Calculated properties

1. the aqueous reaction HF + GeF2(OH)(SiH3) → GeF3(OH) + SiH4, undissociated molecules at 1 mol/L in pure water, no explicit solvent: DLPNO-CCSD(T)/CBS//B3LYP-D4 plus ωB97M-V/SMD solvation (remark: checked against only a few measurements; the continuum hydrates HF too weakly) reaction Gibbs energy ΔrG at 25 °C -9.1 kJ/mol
2. amorphous 1:1:4 indium-gallium-zinc oxide, In atom (with a share of the trapped electrons; neighbours O at 2.15, 2.23, 2.29 and 2.31 Å; nearest metal Zn at 2.72 Å; 1.51 Å from the defect) at an O vacancy (charge 0; the missing O was bonded to 2 In and 2 Zn; nearest metals In at 1.5 Å, Zn at 1.8 Å, Zn at 2.2 Å, Ga at 3.0 Å and In at 3.1 Å): LAK on r2SCAN geometries (remark: such values missed their lab check, which had only other elements; a learned potential made the glass) nuclear quadrupole interaction constant C_Q(¹¹⁵In) -253 MHz, quadrupolar asymmetry parameter ηQ 0.54
3. TaN (tantalum nitride) (space group P-62m), Zn_i diffusion: optB86b-vdW on r2SCAN geometries (remark: not checked against measurements; may not be converged with the cell's size) highest saddle-point energy along the Zn diffusion path relative to bulk Zn 10.19 eV
4. amorphous Ta2O5 with 4.7 OH per nm², surface O atom (bonded to 2 Ta, and to Al of the adsorbate; 2.2 Å below the adsorbate-free surface's top heavy atom) beside the adsorbed product of the step O-H* + O-AlMeCl* → (O)2AlCl* + CH4 (earlier: AlMe2Cl monomer binds at O-H and loses Me as CH4), coverage 0.79 per nm²: r2SCAN+rVV10 (remark: one small patch, and a learned potential made the glass; the surface is metastable, as it has a lower form; the product may have lower forms) length of the shortest oxygen–tantalum bond 2.02 angstrom, length of the longest oxygen–tantalum bond 2.18 angstrom, O–Al(ads) bond length 1.79 angstrom
5. bare rutile SnO2(110), ordered monolayer of the carboxylic acid C7H6O2 (R-COOH → RCOO* + H*, R = phenyl, H* on a surface anion), coverage 3.11 molecules nm⁻², 2 per surface cell: BEEF-vdW on rev-vdW-DF2 geometries (remark: not checked against measurements; sensitive to the slab's thickness) average reaction energy per adsorbate (uncoated surface and gas as reference, negative = favourable) -2.19 eV
6. breaking of the Si-N bond by H2PO4⁻(aq) in SiN_x modeled as the cluster Si(NHSiH3)2(NH2)-NHSiH3, 1 M etchant, 3 more waters treated explicitly, associative channel: LC-ωPBE-D3(BJ)/SMD//B3LYP-D4 (remark: this method missed its lab check; the change with temperature is unreliable; ωB97M-V's Si-N barriers are far below those from measured etch rates) log10 of the per-bond transition state theory rate in s⁻¹ at 80 °C in 1 M etchant 6.2, log10 of the per-bond transition state theory rate in s⁻¹ at 160 °C in 1 M etchant 5.4
7. P substituted for Si at the (101) twin boundary in TiSi2 (C54 structure), coverage of 1.24 solute atoms per nm², with c the longest axis and a the shortest: r2SCAN meta-GGA (remark: not checked against measurements; the solute's site lies off the boundary plane) segregation energy from the same sort of site in bulk TiSi2 (negative if bound) at the most stable site 0.10 eV
8. atomic O adsorbed on Mo(321) precovered with 5.4 I per nm², 1.11 nm² cell: rev-vdW-DF2 (remark: this method missed its lab check on clean surfaces) formation energy referenced to gas-phase H2O and H2 -1.27 eV, ΔΔE_ads vs. clean surface (positive = weaker binding) 0.55 eV
9. bare TiN(100) surface, surface Ti atom (bonded to 5 N, and to Cl of the adsorbate; 0.1 Å below the adsorbate-free surface's top heavy atom; one of 5 alike) beside the adsorbed product of the step SiCl3* → SiCl2* + Cl* (earlier: Si2Cl6 dissociates at its bond to SiCl3; SiCl3 = trichlorosilyl), adsorption density 0.86 nm⁻²: r2SCAN ΔSCF on r2SCAN+rVV10 geometries (remark: its lab check passed, but had no case like this; the program warned about the relaxation's electronic state; its calibration, in a metal, may not carry over; the product may have lower forms) EB(Ti 2p3/2) (EF = 0, calibrated to one experimental line) 454.89 eV
10. α-cristobalite SiO2(101) surface with 4.9 single silanol groups per nm², band of the O-H stretch of hydrogen-bonded OH bonded to Si (the lower in wavenumber of 2 such; one mode per cell) at the reacting site after the step Si-O-H* + HfCl4 → Si-O-HfCl3* + HCl (earlier: SiCl4 binds at O-H and loses Cl as HCl, then H2O replaces the grafted group's Cl with OH, releasing HCl (three times)), 1.6 nm² supercell: r2SCAN+rVV10 (remark: the product may have lower forms) bond length averaged over the stretching bonds 0.983 angstrom, interatomic force constant along the bond axis, from the Cartesian Hessian 39.3 eV/Å², H···O hydrogen-bond length 1.71 angstrom
11. V2AlC (vanadium aluminum carbide) (space group P63/mmc), MAX phase, [1-100] shear in the (0001) plane with the other five stress components relaxed: RPBE (remark: the same calculation in r2SCAN missed its lab check) τ_ideal (true shear stress, first peak) 12.5 GPa
12. wurtzite GaN (space group P63mc), As on N's site next to As on N's site, charge +1, spin 1/2, about Cs symmetry, nucleus: Ga with 3 N at 1.92 to 1.93 Å and 1 As at 2.28 Å, 2.28 Å from the atom with the most spin, mean of 2 alike: r2SCAN on HSE06 geometries (remark: the isotropic part lacks core polarization; in a test radical the isotropic part was over 25% off the all-electron value) ⁶⁹Ga isotropic hyperfine coupling -25.6 MHz, axial hyperfine coupling constant b of ⁶⁹Ga (with A∥ = a + 2b) -1.45 MHz
13. bare NiSi(010), in the setting Pnma, whose b is the shortest axis, Co atom (bonded to 5 C and Co) of intact adsorbed dicobalt hexacarbonyl tert-butylacetylene, coverage 0.44 per nm²: PBEsol ΔSCF on r2SCAN+rVV10 geometries (remark: not checked against measurements; the thin slab distorts; the surface is metastable, as it has a lower form; partly dissociated, with a bond stretched by over 18%; a bond of the surface opens; less sure for a transition metal in a compound) core-level Co 2p3/2 binding-energy shift (relative to Co bonded to 5 C and Co in gaseous CCTBA, after adding the adsorbate-free surface's work function) -2.73 eV
14. gas-phase dissociative ionization e⁻ + MnCp(CO)(OH2) → MnCp(OH2) + CO⁺ + 2 e⁻: r2SCAN-D4//ωB97X-D3(BJ) (remark: not checked against measurements; a ground state's spin is unsure) thermochemical threshold Eth(0 K) 15.32 eV
15. a single Au adatom on graphene under 3% of biaxial tension: rev-vdW-DF2 (remark: the same calculation in r2SCAN+rVV10 missed its lab check on barriers) activation energy for adatom hopping along the easiest direction 0.039 eV
16. amorphous 1:3:6 indium-gallium-zinc oxide, O atom (bonded to 1 In, 1 Ga and 1 Zn; 3.83 Å from the defect) at an O vacancy holding one H (charge -1; as H on metal; the missing O was bonded to 3 In and 1 Zn; nearest metals In at 2.1 Å, Zn at 2.3 Å, In at 2.4 Å, In at 2.4 Å and In at 3.1 Å): LAK on r2SCAN geometries (remark: such values missed their lab check; a learned potential made the glass; it may ionize in a larger cell; metals trap two of the electrons, and in HSE06 such forms are almost never as stable as charge +1) electric quadrupole coupling constant C_Q of the O-17 nucleus 4.41 MHz
17. CdSe (space group P63mc), Cu on Cd's site at the I2 stacking fault on (0001), charge -1, relative to its site in the bulk on the polar fault's lower-energy side: HSE06 on r2SCAN geometries (VASP) (remark: not checked against measurements; uncertain by about 0.01 eV from the potential step across the fault) E_site at d = 0.4 Å from the fault center (cation-face side, cubic layer) 0.007 eV, site energy at 3.1 Å from the fault center toward the anion face (cubic stacking) 0.040 eV, E_seg (hexagonal stacking, 4.0 Å from the fault midplane toward the cation face) 0.003 eV
18. Al3Ru2 (space group I4/mmm), Rh_Al center, energetically preferred site among the inequivalent ones: r2SCAN meta-GGA (remark: not checked against measurements) solution energy of Rh relative to bulk Rh and bulk Al 1.93 eV
19. fluorinated wurtzite ZnO(10-10), with 11.9 F per nm², surface Zn atom (bonded to O and 2 F, and to 2 F of the adsorbate; 2.6 Å below the adsorbate-free surface's top heavy atom) beside intact adsorbed MoF6, coverage 0.75 per nm²: r2SCAN ΔSCF on r2SCAN+rVV10 geometries (remark: its lab check passed, but had no case like this; the surface is metastable, as it has a lower form; partly dissociated, with a bond stretched by over 18%; at best metastable, as a reacted form is lower; a bond of the surface opens) zinc 2p3/2 core-electron binding energy shift (ΔCEBE) from the same level in the substrate 1.21 eV, initial-state contribution to the Zn 2p3/2 core-level shift relative to the substrate peak 0.47 eV, final-state contribution to the Zn 2p3/2 core-level shift relative to the substrate peak 0.74 eV
20. hydroxylated α-Al2O3(0001), with 15.3 bridging OH per nm², C atom (in a molecule with no bond to the surface; bonded to 2 H, N and C) of intact adsorbed BuNH2, coverage 0.73 per nm²: PBEsol ΔSCF on r2SCAN+rVV10 geometries (remark: not checked against measurements) core-level C 1s binding-energy shift (relative to C bonded to 2 H, N and C in gaseous BuNH2) -0.94 eV
21. gaseous SnMe3Br, name: bromotrimethyltin: G0W0@ωB97X-D3(BJ)//ωB97X-D3(BJ) (remark: not checked against measurements) IE of occupied level 8, numbered from the top with degenerate levels merged 22.6 eV, IE of occupied level 9, numbered from the top with degenerate levels merged 23.2 eV
22. AlN (aluminum nitride), C_N–Ge_Al pair, charge -1, spin 1/2, about Cs symmetry, nucleus: Al with 4 N at 1.86 to 1.92 Å, 3.15 Å from the atom with the most spin: HSE06 hybrid DFT (remark: this charge is never the stable one) ²⁷Al quadrupolar coupling constant 4.78 MHz, electric field gradient asymmetry parameter 0.40, Voronoi spin population of the atom 0.013 electrons, local s-channel spin population (PAW-sphere projection) 0.002 electrons, p-projected spin magnetization within the atom's PAW sphere 0.003 electrons, d contribution to the site's PAW-sphere spin magnetisation 0.002 electrons
23. rhombohedral barium titanate (space group R3m), Mg_Ba center: r2SCAN meta-GGA (remark: this charge state isn't settled) magnesium Bader net charge at a total defect charge of +3 1.79 e
24. amorphous Ga2O3, O atom (neighbours Ga at 1.83 Å (which has 4 O), Ga at 2.01 Å (5 O), Ga at 2.10 Å (5 O); 2.22 Å from the defect) at an O vacancy (charge +2; the missing O was bonded to 3 Ga; nearest metals Ga at 1.8 Å, Ga at 2.5 Å, Ga at 2.5 Å, Ga at 2.5 Å and Ga at 3.1 Å), 1 eV broadening, energy scale calibrated to ZnO's measured peak: r2SCAN with half a core hole (remark: not checked against measurements; a learned potential made the glass; includes a lasting rearrangement of the glass) oxygen K-edge photoabsorption cross section at peak 1 of 4 1.08 Mb, O K-edge XANES peak height (absolute cross section, 2nd of 4 peaks) 1.24 Mb, O K-edge XANES intensity at the top of peak 3 of 4 (as a cross section) 1.07 Mb, oxygen K-edge X-ray absorption cross section at peak 4 of 4 0.51 Mb